Simulation summary

Calculations on the reaction Co(tmeda)Cl* → CoCl* + tmeda* on Co/Si-terminated CoSi(100) (tmeda: tetramethylethylenediamine) with rev-vdW-DF2 (remark: this method puts whole depositions too far uphill) yield a ΔE_rxn (species adsorbed separately) of 0.06 eV. Calculations on AlBr2(ads) → AlBr(ads) + Br(ads) on Al-terminated Al3Ta(110) with r2SCAN+rVV10//rev-vdW-DF2 (remark: this method puts whole depositions too far uphill; the surface itself rearranges) yield a ΔE_rxn (species adsorbed separately) of 0.61 eV. With r2SCAN+rVV10, we obtain for the reaction O-H* + InMe3 → O-InMe2* + CH4 (first ligand exchange) on hydroxylated monoclinic ZrO2(-111), with 4.5 bridging OH per nm² (1.33 nm² cell) (remark: not checked against measurements) a ΔE from infinitely separated reactants to infinitely separated products of -2.19 eV, a reaction energy from isolated reactants to adsorbed products (before desorption) of -2.36 eV and an E_des of the gas-phase product of 0.18 eV. With RPBE//rev-vdW-DF2, we obtain for the reaction Ru(PF2)(PF3)2* → Ru(PF2)(PF3)* + PF3* on Ru(0001) (remark: this method puts whole depositions too far uphill) a ΔE_rxn (species adsorbed separately) of -0.06 eV. With rev-vdW-DF2//r2SCAN+rVV10, we obtain for the etch step (*Si)2(*SiBr)SiBr → the surface without it + SiBr2(g) (SiBr2 leaving, with its neighbour's Br; once the site has reacted with 1 Br2) on clean p(2×2)-reconstructed Si(100) surface with buckled dimers (periodic surface cell, 1.18 nm² in area) (remark: r2SCAN+rVV10 missed its lab check on desorption; for the first to leave a perfect terrace) an overall reaction energy to the desorbed products of 4.82 eV and a desorption energy of the volatile product of 2.35 eV. Calculations on Ta(NH)Br5_ads → Ta(HBr)NBr4_ads on TaN(10-11) (ε phase, N surface termination) with RPBE//rev-vdW-DF2 (remark: this method puts whole depositions too far uphill) yield a ΔE_rxn (species adsorbed separately) of 0.68 eV. With RPBE//r2SCAN+rVV10, we obtain for the reaction Me* + H* → CH4 (ligand's removal by adsorbed hydrogen; following CH4 → Me* + H*) on bare Rh(111) (0.99 nm² cell) (remark: not checked against measurements; its electronic state is in doubt; r2SCAN+rVV10's magnetism here may be an artefact; the reference surface isn't in its lowest form) a reaction energy with products at infinite separation of -0.67 eV, a ΔE_rxn (adsorbed products, before desorption) of -0.48 eV and a desorption energy of the gas-phase product of -0.19 eV. With rev-vdW-DF2, we obtain for CHCHCHCCH* → CHCHCH* + CHC* over the Si-terminated (011) facet of IrSi (b < a < c) (remark: not checked against measurements) a ΔE_rxn (species adsorbed separately) of 0.38 eV. With ωB97M-V//r2SCAN+rVV10 with a CCSD(T) cluster correction, we obtain for the reaction O-H* + SiH3(NSi2H6) → O-SiH3* + disilazane on methylated amorphous SiO2 as a model for SiOCH, with 2.8 Si–CH3 nm⁻² and 1.4 OH nm⁻² (1.45 nm² of surface per supercell) (remark: not checked against measurements; one patch of a glass that a learned potential made; the slab may have a lower form) an E(adsorbed products) − E(separated reactants) of -1.02 eV, an overall energy change of reaction from isolated reactants to isolated products of -0.61 eV and an E_des of the gaseous product of 0.41 eV. Calculations on the reaction Hf(NMe2)4 → Hf(NMe2)3* + NMe2* (Hf(NMe2)4 = tetrakis(dimethylamido)hafnium) at a full inhibitor layer of acetic acid (bound by AcOH + OH* → C2H3O2* + H2O; 5.6 per nm²) on model native oxide of Cu: Cu2O(100), bridging OH coverage 5.6 per nm² (1.43 nm² of surface per supercell) with HSE06-D3(BJ)//r2SCAN+rVV10 (remark: not checked against measurements; a surface atom is drawn up, over an unknown barrier; in the adsorbed product the ligand only bridges to the surface; its electronic state is in doubt) yield an E(adsorbed products) − E(separated reactants) of 2.45 eV. With HSE06-D3(BJ)//r2SCAN+rVV10, we obtain for the ligand transfer F* + Hhfac → hfac* + HF, which hands hfac to a top In atom (originally bonded to 3 O and 3 F) on fluorinated bixbyite In2O3(111), with 3.4 F per nm² (1.78 nm² cell) (remark: not checked against measurements; the ligand ends on another atom) a ΔEr from isolated reactants to desorbed products of -0.43 eV. With rev-vdW-DF2, we obtain for the reaction SiH2F* → SiHF* + H* on W(110) (remark: not checked against measurements) a ΔE_rxn (species adsorbed separately) of -0.37 eV. With r2SCAN+rVV10//rev-vdW-DF2, we obtain for the reaction NiCp2* → Ni(Cp)* + (Cp)* on Ni/Si-terminated NiSi(111) (remark: this method puts whole depositions too far uphill) a ΔE_rxn (species adsorbed separately) of -2.93 eV. Calculations on the conversion of adsorbed CH2CH and adsorbed oxygen into adsorbed C2H2 and adsorbed OH on Mo(111) with rev-vdW-DF2 (remark: not checked against measurements) yield a ΔE_rxn (species adsorbed separately) of -0.20 eV. With HSE06-D3(BJ)//r2SCAN+rVV10, we obtain for the reaction 2 P (top layer) → P2(g) + a dimer vacancy (desorption of a group V dimer) at the two atoms of one dimer (bare P and bare P) on clean Si(001)-2×1 (2.36 nm² cell) (remark: not checked against measurements; its electronic state is in doubt) a reaction energy with products at infinite separation of 5.57 eV. Calculations on the etch step (*F)2(*O)3AlF → the surface without it + AlF3(g) (AlF3 leaving; once the site has reacted with 3 HF) on clean α-Al2O3(0001) (periodic surface cell, 1.37 nm² in area) with rev-vdW-DF2//r2SCAN+rVV10 (remark: not checked against measurements; it's only for a move to another site; other bonds change too) yield a surface reaction energy before product desorption of 1.19 eV.